crystal; space group; case; method; remark; result
Pt₃S₄Se₄Sn; P3m1, no. 156; -; rVV10; -; DOS near EF (about ±0.4 eV) 0.190 states/eV per atom
AuPd₆Sb₂; C2/m, no. 12; -; rev-vdW-DF2; -; DOS near EF (about ±0.2 eV) 0.463 states/eV per atom
SrBiO2Cl; P21/m; (010) surface, 4.2 Å film; r2SCAN meta-GGA; -; electron affinity χ 2.5 eV
Cu₂MnSe₄Si; I4̄2m, no. 121; -; r2SCAN meta-GGA; -; "length of lattice vector a 5.640 Å; lattice constant c 10.89 Å"
CoSn₂Zr₆; P6̄2m, no. 189; V_Zr⁰ center (13-fold site), 27-atom cell; r2SCAN meta-GGA; -; "mean outward relaxation of the nearest neighbours around the defect -0.024 Å; largest host-atom relaxation distance 0.191 Å"
Sb₃Sc₁₀Sn₃; P6̄2m, no. 189; Sc_Sn⁰ center, 32-atom cell, from the pure elements; HSE06 hybrid DFT; doubtful: it includes the strain energy of another functional's geometry; energy of formation 3.3 eV
C₅Ta₂Ti₃(001) surface; Immm, no. 71; 7.7 Å film; r2SCAN meta-GGA; -; γ_surf 3.5 J m⁻²
Ti8V4PdAu3; Cm; -; PET-OMAD-S (machine-learned potential); -; bulk elastic modulus 155 GPa
Cd₂HgTe₄Zn; Pm, no. 6; V_Te⁰ center (next to 3 Cd and 1 Zn), 32-atom cell, from the pure elements; r2SCAN meta-GGA; -; energy of formation 2.7 eV
Hf6CuZn5; C2/m; neutral Zn vacancy (site 3 of 3), 24-atom cell; DFT-LDA; -; DOS near EF (about ±0.4 eV) 0.823 states/eV per atom
Mo₃S₃Te₅V; P1, no. 1; v_Te⁰ center (site 4 of 5), 24-atom cell; rVV10; doubtful: it relaxed to a cell whose proportions differ from the given one's by over 8%; DOS near EF (about ±0.4 eV) 0.330 states/eV per atom
CsCl-type cobalt monosilicide; Pm3̄m, no. 221; Sn_Co center, 1 in 16; r2SCAN meta-GGA; doubtful: the cells may differ in a second way, such as a distortion that only some of them made, so their differences needn't come from the stated change; "doped-site bond distance d_avg, averaged over the 8 nearest neighbours 2.688 Å; relative variation of the volume per atom 8.714 %"
Bi₂S₄Sb₄Te₅; Cm, no. 8; -; r²SCAN+rVV10; doubtful: the gap is so narrow that the bands may be inverted; conduction-band effective mass 0.14 m0
C₃Hf₂NTa₂; Pmmm, no. 47; -; MS1; -; DOS near EF (about ±0.4 eV) 0.218 states/eV per atom
AgCu₂; P3̄m1, no. 164; -; r2SCAN meta-GGA; -; "DOS near EF (about ±0.2 eV) 0.279 states/eV per atom; mean Fermi speed 11.72 10⁵ m/s"
La₅NiTe₂(100) surface; Pbam, no. 55; 12.1 Å film; GGA-PBEsol; -; electron work function 2.8 eV
FeNb₁₄W; P4/mmm, no. 123; Fe_Nb⁰ center (site 1 of 5), 32-atom cell; HISS; -; DOS near EF (about ±0.4 eV) 0.854 states/eV per atom
BaCoF₆; R3̄m, no. 166; -; MACE-MPA-0 (machine-learned potential); -; bulk elastic modulus 41 GPa
BaInSr(110) surface; F4̄3m, no. 216; 14.4 Å film; HSE06 hybrid DFT; doubtful: it includes the strain energy of another functional's geometry; γ_surf 0.4 J m⁻²
BiSb5S2Te7; P1; -; HSE06+D3(BJ); -; "calculated largest spacing between adjacent energy levels near the Fermi level 0.535 eV; calculated energy of the lowest unoccupied state relative to the highest occupied state 0.535 eV"
CaCuO2; P4/mmm; Ga substituting for Cu, 1 in 8; r²SCAN+SOC; -; substitution energy E_sub -1.7 eV
Pd₄V₃; P6/mmm, no. 191; neutral antisite vanadium on the palladium sublattice (14-fold site), 28-atom cell; GGA-PBEsol; -; DOS near EF (about ±0.4 eV) 0.911 states/eV per atom
BaPd2Cu3; P6/mmm; -; MS1; -; DOS near EF (about ±0.4 eV) 0.306 states/eV per atom
As₃Ca₂Pd₆; P6̄2m, no. 189; -; HSE06 hybrid DFT; -; DOS near EF (about ±0.4 eV) 0.227 states/eV per atom